First-principles data

Crystal & Space group & Method & Energy of formation [eV per atom] \\
\hline
rhombohedral Ag$_{2}$TcBr$_{6}$ & R$\bar{3}$ & optB88-vdW & -0.7 \\
KBaMo6Te6 & P-6 & r²SCAN-L & -0.6 \\